Simulation summary

1. ScRh6SiP3 [P-6]: r2SCAN formation energy -0.99 eV/atom